1. Hf2Sn [I4/mcm, #140], (100) surface, t_film = 13.6 Å: HLE17 (remark: doubtful) N(E) within ~0.2 eV of E_F 0.693 states/eV per atom
2. Cd4Zn3SeS6 [C2, #5], far configuration: hybrid DFT (HSE06) unit-cell parameter a 5.697 Å, unit-cell edge length b 40.44 Å, cell length c 5.697 Å, shortest Se···Se pair distance d_min 6.311 Å
3. Ta4Mo3 [R-3m], neutral Ta-on-Mo antisite (next to 1 Mo and 7 Ta), 28-atom cell: rMS-RPBEl N(E) within ~0.4 eV of E_F 0.822 states/eV per atom
4. ScMoO4F [C2/m, #12], (110) surface, t_film = 10.5 Å: MS0 (remark: doubtful: it includes the strain energy of another functional's geometry) specific surface energy 0.64 J m⁻²
5. ordered Hf0.5Ti0.5WO4 [Imm2, #44], (010) surface, t_film = 10.2 Å: DFT (PBEsol) N(E) within ~0.2 eV of E_F 0.292 states/eV per atom
6. Ti8Nb [I4/mmm, #139], (110) surface, t_film = 6.1 Å: DFT (PBEsol) N(E) within ~0.2 eV of E_F 2.035 states/eV per atom
7. Co3NiAl4 [P4/mmm, #123], neutral aluminum-site vacancy (next to 8 Co), supercell of 32 atoms: PBEsol+U (remark: doubtful) M_tot per cell 13.42 Bohr magnetons
8. In4NAs2Sb [R3m, #160], neutral hydrogen interstitial defect, relative to the pure elements, supercell of 32 atoms: DFT-LDA (remark: doubtful: it includes the strain energy of another functional's geometry) ΔE_f -1.96 eV
9. CuAl2O4 (copper aluminate) [I41/amd, #141], gold dopant on a copper site, 1 in every 4 substituted: DFT (r2SCAN) N(E) within ~0.4 eV of E_F 0.276 states/eV per atom, spin polarization P close to the Fermi level -37.65 %, M_tot per cell 2.903 Bohr magnetons, largest local magnetic moment (spin contribution) 0.676 Bohr magnetons
10. ordered ZrSe1.5Te0.5, atomically thin sheet: DFT (PBEsol) E_vac − E_F 5.07 eV
11. ordered Hf0.5Zr0.5S1.5Se0.5 [C2/m, #12]: r²SCAN+rVV10 (remark: doubtful: it includes the strain energy of another functional's geometry) E_f -1.80 eV per atom
12. Sr2AuCu3As4 [P-4m2, #115], phosphorus dopant on an arsenic site (site 1 of 3), 1 in every 16 substituted: DFT (PBEsol) N(E) within ~0.4 eV of E_F 0.335 states/eV per atom
13. beta-TaNO [P21/c, #14], cobalt dopant on a tantalum site, 1 in every 8 substituted: DFT (r2SCAN) ΔE_sub 8.27 eV
14. TaAg5Pt3 [Imm2, #44]: DFT (PBEsol) volumetric mass density 14.97 g/cc, mean NN distance 2.731 Å, unit-cell parameter a 3.991 Å, unit-cell edge length b 8.544 Å, cell length c 8.494 Å, mean interatomic distance between platinum and its 12 nearest neighbouring atoms 2.837 Å
15. Cs2ZnSnTe3Se [Cm]: hybrid DFT (HSE06) mean interatomic distance between tellurium and its 2 nearest neighbouring atoms 2.751 Å, mean interatomic distance between selenium and its 2 nearest neighbouring atoms 2.553 Å
16. Mn2CrCGe [I4/mcm, #140], (100) surface, t_film = 5.2 Å: DFT (PBEsol) (remark: doubtful) specific surface energy 2.30 J m⁻²